We ran DFT (PBE) on trigonal Co-Cu compound Co₃Cu₂ in P3m1 (-2% equibiaxial strain in (0001)) (remark: doubtful) and found that its elastic strain energy is 12.21 meV/atom.
We ran PET-OMat-S (machine-learned potential) on hexagonal Pt₆GeSi₂ in P-6 (uniaxially strained by -2% along [0001]) and found that its elastic strain energy is 2.112 meV/atom and its longitudinal stress in uniaxial tension (+) or compression (−) is -2.204 GPa.
We ran PET-OMat-S (machine-learned potential) on monoclinic Zn₃STe₂ in Cm (-3% equibiaxial strain in (010)) and found that its elastic strain energy is 14.41 meV/atom and its average in-plane normal stress (+ tensile, − compressive) is -3.045 GPa.
We ran RPBE+D3 on KNaH2 in P4/mmm (+3% shear strain between [110] and [001]) and found that its elastic strain energy is 0.715 meV/atom and its σ_shear is 0.410 GPa.